Calculated properties

Task: estimate the r2SCAN molecular dynamics result for the recoil ejection of OH from the surface of (0001) surface of β-Si3N4 bearing 6.0 OH and 6.0 NH per nm² (kick along the outward normal to the group OH as a whole, which has 1 O-Si bond to the surface and whose O is outermost, 1.50 nm² cell at 0 K, one trajectory after a recoil of 7.048 eV).
Answer: greatest force pulling the OH back 4.15 eV/Å, rise of the OH at the greatest force 0.61 Å, angle of its flight from the normal (as the OH comes clear) 33 degrees, kinetic energy of its lateral motion (as the OH comes clear) 0.21 eV, kinetic energy of its rotation and vibration (as the OH comes clear) 0.00 eV and kinetic energy of the slab (as the OH comes clear) 0.36 eV

Task: estimate the r2SCAN with semicore states result for an O atom (bonded to 1 In, 1 Ga and 2 Zn at 1.85 to 2.12 Å) in amorphous In-Ga-Zn-O (In:Ga:Zn = 1:3:6) (sample 2, generated by quenching, no defect introduced) (remark: such values missed their lab check; a learned potential made the glass).
Answer: quadrupole coupling C_Q of ¹⁷O 2.21 MHz

Task: estimate the ωB97M-V without VV10//ωB97X-D3(BJ) result for gaseous AlCl(OiPr) (name: chloro(isopropoxo)aluminium) (remark: not checked against measurements).
Answer: mean static electronic polarizability 13.0 Å³

Q: What does r2SCAN + Boltzmann transport with a constant mean free path give for Al3CuLa (I4mm, #107) (r2SCAN-optimized geometry) (remark: this method missed its lab check)?
A: The apparent carrier density from the size of the mean Hall coefficient at 295 K is 1.47 ×10²² cm⁻³ and the Hall mobility at 295 K per nm of mean free path is 2.10 cm²/(V s).

Q: What does DFT-PBEsol give for the band of the bend of OH bonded to two Hf (the lower in wavenumber of 2 such; one mode per cell) at the reacting site after the step O-H* + SiMe2(NMe2)2 → O-SiMe2(NMe2)* + HNMe2 on HfO2(-111) (monoclinic, hydroxylated, terminal OH 2.3/nm², bridging OH 2.3/nm²) (cell covering 1.3 square nanometres) (remark: not checked against measurements; the product may have lower forms; rough, from few k-points)?
A: The infrared intensity (per cell, summed over both in-plane directions) is 17 km/mol.

Task: estimate the rev-vdW-DF2 result for CCHCC adsorbed on Rh(211).
Answer: net Bader charge on the adsorbate -0.90 e, work function change on adsorption (one adsorbate per 1.07 nm²) -0.08 eV and highest harmonic wavenumber of the adsorbate 2991 cm-1

Task: estimate the DFT-PBEsol result for anatase-phase TiO2 with 2 Y substituted for Ti and 1 O atom removed in a cell of 16 formula units (stress-free P1 cell, most stable atomic arrangement found, axes from the ideal anatase lattice (a ≤ b), evaluated for a single domain at 0 K with strain clamped) (remark: the same calculation in r2SCAN+rVV10 missed its lab check; the anatase cell is probably only metastable; functionals disagree on whether it's polar; the cell is polar, so this may be a frozen ferroelectric's response).
Answer: lowest principal static permittivity 24.2, middle principal static permittivity 48.2 and highest principal static permittivity 55.4

Q: What does r2SCAN+rVV10 give for the reaction Si(nBu)(OH)3 → C4H11O3Si* + H* (by O-H scission; Si(nBu)(OH)3 = butyltrihydroxysilane) on bare copper(111) (cell footprint 0.88 nm²) (remark: crowded by its periodic images)?
A: The Bader charge of the reacting O atom at the transition state is -1.41 e and the Bader charge of the reacting H atom at the transition state is 0.08 e.